BaSrZn₂SiAl [No. 156] by r2SCAN → phonon-limited resistivity at 300 K 60.6 μΩ cm
Ge₂SSeTe₂ [No. 156] by HSE06 → calculated band gap 0.00 eV
La2ZnGe [Fm-3m] by HSE06 → volume 26.3 Å³/atom
Hf₂NbC₃ [No. 12] by r²SCAN+SOC → density of states within about 0.4 eV of the Fermi level 0.238 states/eV per atom
CdZn₅S₄Se₂ [No. 156], under +4.5% shear between [0001] and [112̄0] by PBEsol → static permittivity 9.7
VTiSiC₃ [No. 156], under +1.2% shear between [112̄0] and [11̄00] by HSE06 → calculated band gap 0.00 eV
Ba2AgAuSb2 [Pc] by PBEsol (remark: without LO-TO splitting) → top optical phonon 167 cm-1
PdAs₂ [No. 15] by LDA (remark: doubtful: the gap is so narrow that the bands may be inverted) → hole mass (harmonic mean over directions) 0.219 m_e